At the DFT (r2SCAN) level, CuO4U (P21/c, No. 14) (temp. 300 K) shows a lattice thermal conductivity of 7.9 W/(m K), a monoisotopic lattice thermal conductivity of 7.9 W/(m K), a polycrystalline lattice thermal conductivity (100 nm grain size) of 5.3 W/(m K), a thermal diffusivity of the lattice of 3.1 mm²/s, an isochoric heat capacity Cv of 2.55 MJ/(m³ K) and a heat-capacity-weighted anharmonic phonon linewidth as a percentage of frequency of 1.8.
At the r2SCAN+U level, Mg3O4V (Cmmm, No. 65) shows a per-axis rms displacement of Mg atoms from equilibrium at 0 K of 0.047 Å, a per-axis rms displacement of V atoms from equilibrium at 0 K of 0.037 Å and a per-axis rms displacement of O atoms from equilibrium at 0 K of 0.051 Å.
At the HSE06 + spin-orbit coupling level, electrons in K4GeO4 (P-1) shows a S (900 K, doping 1e+18 cm⁻³) of -536 μV/K, a S (900 K, doping 1e+19 cm⁻³) of -340 μV/K and a S (900 K, doping 1e+20 cm⁻³) of -158 μV/K.
At the DFT (r2SCAN) level, F2Ga2GeO4 (Pnma, No. 62) shows a highest LO frequency of the IR-active modes of 856 cm^-1.